Calculated properties

## bare monoclinic ZrO2(-111), surface Zr atom (bonded to 6 O and H; 1.3 Å below the adsorbate-free surface's top heavy atom) beside intact adsorbed HfCp(NMe2)3, coverage 0.75 per nm²
r2SCAN ΔSCF on r2SCAN+rVV10 geometries results
remark: its lab check passed, but had no case like this; less sure, as electrons probably drifted into a level that the hole pulls down; less sure for a transition metal in a compound
zirconium 3d5/2 core-electron binding energy shift (ΔCEBE) from the same level in the substrate: 0.16 eV
screening component of the substrate-referenced zirconium 3d5/2 binding-energy shift: -0.11 eV